With HSE06 ΔSCF on r²SCAN geometries, we obtain for Al on Hf's site next to Ta on Hf's site in monoclinic HfO2 (P21/c) (charge 0, atom: Al with 6 O at 1.85 to 2.07 Å, part of the defect) (remark: such values missed their lab check, which had only other elements) a ΔEB(Al 2p) relative to Al_Hf (q = -1) of 0.16 eV. With G0W0@ωB97X-D3(BJ)//ωB97X-D3(BJ), we obtain for gaseous SrI2 (name: strontium diiodide) (remark: not checked against measurements) an IE of occupied level 2, numbered from the top with degenerate levels merged of 9.5 eV, an IE of occupied level 3, numbered from the top with degenerate levels merged of 10.5 eV and an IE of occupied level 4, numbered from the top with degenerate levels merged of 19.8 eV. With HSE06 on r²SCAN+rVV10 geometries, we obtain for O-substituted 2H-MoS2 (P63/mmc, 6.25% of the S sublattice, 2.3×10²¹ dopants/cm³) (neutral dopants periodically arranged in the layered bulk, cell fixed to the undoped r2SCAN+rVV10 one, spin-orbit interaction omitted) (remark: not checked against measurements) a M_rms·V_cell for dopant scattering of electrons (q = 1.14 Å⁻¹, states 0.02 eV from Ec) of 16 eV Å³. Calculations on an O atom (bonded to 3 Ga; 2.70 Å from the defect) at interstitial H (charge -1; as H on metal; nearest metals Ga at 1.5 Å, Ga at 2.6 Å, Ga at 2.6 Å, Ga at 2.7 Å and Ga at 3.4 Å) in amorphous form of Ga2O3 with HSE06 on r²SCAN geometries (remark: such values missed their lab check; a learned potential made the glass; usually not the lowest form at this charge) yield a ¹⁷O C_Q of 4.15 MHz. Calculations on wurtzite AlN with 4.17% In and 4.17% La on the cation sublattice (unstressed, one Al44In2La2N48 SQS, uniform polarity inversion across the flat-layer hexagonal state) with DFT-PBEsol (remark: the same calculation in r2SCAN+rVV10 missed its lab check; real films switch at far lower fields) yield a forward-switching intrinsic Ec, from the steepest gradient of the energy–polarization path of 29.1 MV/cm and an Ec,int from the path's maximum slope, backward direction of 28.7 MV/cm. Calculations on the ligand transfer F* + GaCl3 → Cl* + GaFCl2, which hands Cl to a top Sc atom (originally bonded to 5 F) on ScF3(100) slab at its fivefold-coordinated site (1.62 nm² surface cell) with HSE06-D3(BJ)//r²SCAN+rVV10 (remark: r2SCAN+rVV10 missed its lab check on barriers; no saddle was found) yield an Ea from the adsorbed state of 2.47 eV. With transition-state theory on r²SCAN+rVV10, we obtain for the reaction O-Zr(NMe2)3* + H2S → O-Zr(NMe2)2(SH)* + HNMe2 (co-reactant's ligand exchange; following O-H* + Zr(NMe2)4 → O-Zr(NMe2)3* + HNMe2; the grafted Zr is bonded to one O and one OH of the surface) on α-cristobalite SiO2(101) with 4.9 single silanols per nm² (1.63 nm² cell) (remark: this method missed its lab check on barriers; the products lie above the transition state; the starting surface has a lower form) a decadic logarithm of the unimolecular rate constant (s⁻¹) for reaction of the adsorbed complex at 400 °C of 10.9. With vdW-DF2, we obtain for CO2 adsorbed on the clean Cu(100) surface (coverage 0.99 × 10¹⁴ cm⁻², molecular state) (remark: the same calculation in r2SCAN+rVV10 missed its lab check) an adsorption energy (negative if bound) of -0.15 eV. With r²SCAN with semicore states, we obtain for an O atom (bonded to 1 Ga and 3 Zn at 1.85 to 2.11 Å) in amorphous Ga-Zn oxide (Ga:Zn = 1:5) (defect-free, quenched sample 3) (remark: such values missed their lab check; a learned potential made the glass) a ¹⁷O C_Q of -2.96 MHz. With PBE0-D3(BJ)/SMD//B3LYP-D4, we obtain for the aqueous HfF3-OHf(OH)3 + H2O2 reaction (Hf–O cleaved, etchant O–O bond preserved, HfO2 cluster model) (microsolvated by 3 extra waters, 1 mol/L etchant, metal binds the entering ligand first) (remark: this method missed its lab check; includes the metal's uptake of water; the metal may hold too few waters; forms with a further bridge, which can be much lower, were left out) a G(reactant complex) − G(separated reactants) at 25 °C of -84.3 kJ mol⁻¹, a Gibbs free energy of the first transition state (Hf-O bond formation) relative to the separated reactants at 25 °C of -59.9 kJ mol⁻¹, a G_rel of the 1st intermediate (intact bond, new metal-bound group other than H2O, T = 25 °C, referenced to separated reactants) of -94.9 kJ mol⁻¹, a ΔG of TS2 vs. separated reactants (H transfer, 25 °C) of -95.1 kJ mol⁻¹, a ΔG of the second intermediate vs. separated reactants (bond intact, new ligand other than H2O on the metal, 25 °C) of -111.7 kJ mol⁻¹ and a free energy of intermediate 3 with respect to the isolated reactants at 25 °C (bond not yet cleaved, metal bearing a new group other than water) of -105.1 kJ mol⁻¹. With HSE06 at r²SCAN's lattice, we obtain for C on O's site next to C on O's site in HfZrO4 (Pc) (polar orthorhombic phase, Hf and Zr in alternate (001) planes, charge +4, at a 4-fold site of O, C1 symmetry, local vibrational mode: the 2nd highest of 4) (remark: its lab check passed, but had no case like this; the structure may be metastable in r2SCAN) a harmonic wavenumber ν̃ of 1168 1/cm. Calculations on CHCHC adsorbed on Ru(0001) precovered with 9.8 O per nm² (1.02 nm² cell) with rev-vdW-DF2 yield a net Bader charge of the adsorbate of -0.56 e, a work function shift upon adsorption of -0.60 eV and an ω_max of the adsorbate (harmonic) of 3022 1/cm. Calculations on AlCl3(ads) → AlCl2(ads) + Cl(ads) over EtCp-precovered (3.0 per nm²) Al/Ni-terminated NiAl(110) (surface cell area 1.64 nm²) with harmonic transition-state theory on RPBE//rev-vdW-DF2 (remark: may be too fast, as any rise to the separated fragments isn't counted) yield a log10(k1/s⁻¹), forward step, T = 200 °C of 8.6, a log10(k1/s⁻¹), forward step, T = 300 °C of 9.3 and a log10(k1/s⁻¹), forward step, T = 400 °C of 9.8. Calculations on the gas-phase abstraction Ti(N(CH3)2)2Cl2 + NH2 → Ti(CH3NCH2)(N(CH3)2)Cl2 + NH3 with transition-state theory with Eckart tunneling on ωB97M-V//ωB97X-D3(BJ) (remark: not checked against measurements) yield a high-pressure-limit log₁₀(reaction efficiency per collision) at 100 °C of -6.1, a high-pressure-limit log₁₀(reaction efficiency per collision) at 200 °C of -6.0, a high-pressure-limit log₁₀(reaction efficiency per collision) at 300 °C of -5.9 and a high-pressure-limit log₁₀(reaction efficiency per collision) at 400 °C of -5.8. With r²SCAN ΔSCF on r²SCAN+rVV10 geometries, we obtain for a surface O atom (bonded to H and 2 Zn; accepting an H bond from O; 0.1 Å above the adsorbate-free surface's top heavy atom; one of 2 alike) beside intact adsorbed HfCp(NMe2)3 on hydroxylated wz-ZnO(0001) (5.6 μ-OH nm⁻²) (adsorbate coverage of 0.92 per nm²) (remark: its lab check passed, but had no case like this; the slab has an unscreened polarization field; partly dissociated, with a bond stretched by over 18%; the slab's own field lowers the top's lines by roughly 0.2 eV against the substrate's; a bond of the surface opens; less sure, as electrons probably drifted into a level that the hole pulls down) a binding energy Eb of the oxygen 1s level with respect to the vacuum level of the surface without adsorbates (calibrated to one measured line) of 534.39 eV and an O 1s CLS relative to the substrate component of 1.12 eV. With r²SCAN with semicore states, we obtain for a Zn atom (bonded to 4 O at 1.88 to 2.07 Å) in non-crystalline In-Zn oxide of metal composition In:Zn = 1:2 (quenched structure 4, no defects) (remark: such values missed their lab check; a learned potential made the glass) a nuclear quadrupole coupling constant C_Q of ⁶⁷Zn of 32.5 MHz. Calculations on Si–Ge bond scission in SiH(OH)2-GeH3, a molecular model of SiGe, via acidic hydrolysis with H3O⁺ in water (3 more waters included explicitly, 1 mol dm⁻³ etchant, proceeds directly with no adduct) with ωB97M-V/C-PCM//B3LYP-D4 (remark: this method missed its lab check; probably too high, as the hydronium must stay beside the bond) yield a G(reactant complex) − G(separated reactants) at 25 °C of 36.9 kJ mol⁻¹, a ΔG‡(TS1) from separated reactants for Si–O formation, Si–Ge cleavage and H transfer at 25 °C of 138.5 kJ mol⁻¹, a ΔG(INT) relative to isolated reactants (bond cleaved, new group on central atom, T = 25 °C) of 114.5 kJ mol⁻¹, a relative Gibbs energy of TS2 (2 H transfers, 25 °C, separated reactants = 0) of 111.8 kJ mol⁻¹ and a free energy of the product complex with respect to the isolated reactants at 25 °C of -45.7 kJ mol⁻¹. With DFT-HSE06, we obtain for a Ni_Nb center in B-Nb2O5 (C2/c) (remark: this charge state isn't settled) a nearest-neighbour Ni–O distance, charge state +5 of 1.83 Å and a distance of the Ni atom from the lattice site, charge +5 of 0.69 Å. With LAK on r²SCAN geometries, we obtain for GaAlAs2:O (P-4m2, 6.25% of As sites, [O] = 1.4×10²¹ cm⁻³) (ordered alloy, periodic array of neutral dopants, at the undoped r2SCAN lattice, site symmetry mm2, no spin-orbit coupling) (remark: not checked against measurements; another form is close in energy, and other methods may prefer it) a computed mean energy of the second-lowest majority-spin in-gap impurity band relative to the VBM of 1.68 eV, a computed bottom of the second-lowest majority-spin impurity band in the gap above the valence band edge of 1.50 eV, a computed top of the second-lowest majority-spin impurity band in the gap above the valence band edge of 1.91 eV, an occupation of the second majority-spin in-gap impurity band counted up from the lowest of 0.0 %, a share on O of the second-lowest majority-spin impurity band in the gap of 4 % and a contribution of the neighbors of O to the second-lowest majority-spin impurity band in the gap of 49 %. With DFT-HSE06, we obtain for the As_Si-S_Si complex in Si (charge-state-specific ground-state geometry) a relaxation volume ΔV_rel of the +1 charge state, Fermi energy at the valence band edge of 3.5 Å³, a relaxation volume (charge state +1, electron reservoir at the CBM) of 0.6 Å³, a rate of change of the formation energy with equibiaxial tensile strain in (001), charge +1, Fermi level at the top of the valence band of -27 meV/%, a rate of change of the formation energy with uniaxial-stress tensile strain along [110], q = +1, Fermi energy at the valence band edge, lowest value over orientations of -72 meV/% and a maximum strain derivative of the defect formation energy over orientations, uniaxial tension along [110], charge state +1, Fermi level at the VBM of 47 meV/%. Calculations on [Bi(C2HO4)(H2O)6]2+ in water (dodecahedral, singlet, ligand bound by 2 carboxyl O, protonated at carboxyl O; ligand, in any protonation state: oxalate) with B3LYP-D4/C-PCM with 12 explicit outer waters yield an average Bi–O bond distance for coordinated carboxy groups of 2.516 Å, a ⟨r(Bi–OH2)⟩ of 2.536 Å, a nHB donated to outer-shell waters of 12 and a number of H-bonds accepted by the solute from the outer waters of 7. Calculations on the band of the antisymmetric C-H stretch of CH3 bonded to Si (6 modes per cell) at the reacting site after the step SiMe3(NMe2) → SiMe3* + NMe2* on bare monoclinic ZrO2(-111) (1.3 nm² cell) with rev-vdW-DF2 (remark: the product may have lower forms) yield an average length of the bonds undergoing the stretching vibration of 1.103 Å. Calculations on the reaction Hf(N(CH3)2)3(Cp)* + H* → Hf(N(CH3)2)3* + CpH* on Si-terminated HfSi(210) (axes b < c < a) with r²SCAN+rVV10//rev-vdW-DF2 (remark: this method puts whole depositions too far uphill) yield a reaction energy with each species adsorbed separately of -0.89 eV. Calculations on the surface reaction Mo(cyclo[CCHCHCHCHCH])(ads) → Mo(ads) + cyclo[CCHCHCHCHCH](ads) on Mo5Si3(110) (Si termination) with harmonic transition-state theory on rev-vdW-DF2 (remark: this method missed its lab check on barriers; DFT didn't follow the whole path; the saddle is mainly another motion than the bond's breaking) yield a log10(k1/s⁻¹), forward step, T = 200 °C of -10.8, a log10(k1/s⁻¹), forward step, T = 300 °C of -6.5, a log10(k1/s⁻¹), forward step, T = 400 °C of -3.5 and a log10 of the backward rate constant in site⁻¹ s⁻¹ at 300 °C and unit coverages of 5.1. With transition-state theory on r²SCAN+rVV10, we obtain for an individual Al ad-atom on Al(111) whose topmost layer has one in four atoms replaced by Mg (remark: not checked against measurements; the added element's arrangement is assumed) a k_hop per path along the easiest direction (T = 25 °C) of 3.8 s⁻¹, a k_hop per path along the easiest direction (T = 100 °C) of 1200 s⁻¹, a k_hop per path along the easiest direction (T = 250 °C) of 840000 s⁻¹ and a k_hop per path along the easiest direction (T = 400 °C) of 3.2e+07 s⁻¹. With RPBE//r²SCAN+rVV10, we obtain for the reaction HCl(g) → HCl(surface, split or whole) on tetragonal SrTiO3(001) in a reconstructed, hydroxylated SrO-terminated form with OH shared between two Sr and lattice OH, after adsorption of 0.8 HCl nm⁻² (1.21 nm² surface cell) (remark: not checked against measurements; a rebuilt layer, which a real surface needn't reach) a ΔEr averaged over coverage from 0 to this value of -1.54 eV. Calculations on Si on Al's site next to Ti on Al's site in wurtzite AlN (P63mc) (charge +1, spin 1/2, about C1 symmetry) with PBEsol on HSE06 geometries yield a total spin population on the Al atoms of 0.08 electrons, a total spin population on the N atoms of 0.11 electrons, a total spin population on the Si atoms of 0.01 electrons and a total spin population on the Ti atoms of 0.79 electrons. With DFT-r2SCAN, we obtain for Si replacing Al at the metastable variant of the coincidence interface between θ-CuAl2(001) with Al termination and WC-type TaN(0001) with N termination (A = 1.08 nm² per solute, coincidence lattice of 3:15 surface meshes, azimuthal rotation 15°, TaN strained by 0.1% and -3.7%) (remark: not checked against measurements; an idealized interface, with no sites tried inside the TaN; the clean interface may be only metastable; a lower structure may exist; the fracture surfaces are metastable; a lower, rearranged form isn't counted; the conductor would break within itself first) a free-surface segregation energy from a substitutional site in bulk CuAl2 (negative if bound), solute on the CuAl2 fracture surface of -0.47 eV. With HSE06 (partly with r²SCAN force constants) + T-matrix, we obtain for an As_N center in β-Si3N4 (N sublattice (6h), net defect charge +2, As off-site after relaxation, effectively an interstitial with an adjacent vacancy) (remark: not checked against measurements; the defect's scattering is probably a little low; a charged defect's resonance can depend on the cell's size; this method makes the pure crystal's conductivity far too high) a lowest resonance frequency of phonon scattering from scattering phase shifts, sharp and broad resonances alike of 3.1 THz. With PBE0-D3(BJ)/SMD//B3LYP-D4, we obtain for the transformation of SiF3(OGa(OH)2(H2O)) into SiF3(OP(O)(OH)2) by aqueous H3PO4 with release of Ga(OH)3(H2O) (1 M undissociated species in pure water, implicit solvent only) (remark: checked against only a few measurements) a reaction free energy at 25 °C of 45.2 kJ mol⁻¹. With r²SCAN+rVV10, we obtain for the etch reaction NiF2(s) + H2(g) → NiHF(g) + HF(g) of bulk solid phase of NiF2 (P42/mnm) (remark: a structure isn't fully relaxed) an overall reaction energy per removed atom of 4.54 eV. Calculations on a V_O–2H complex near the a-Al2O3/monolayer WSe2 interface (1.7 Å deep in a-Al2O3, measured from interface 1) with HSE06+D3(BJ) (remark: one site in one model; not checked against measurements) yield a passivation energy gain relative to 2 free H atoms (positive = bound), for charge 0 both with and without the added atoms of 5.01 eV, a binding energy (positive if bound) relative to 2 free H atoms (Fermi level at mid-gap of monolayer WSe2) of 5.01 eV and a binding energy (positive if bound) relative to 2 free H atoms (Fermi level at the CBM of monolayer WSe2) of 5.01 eV.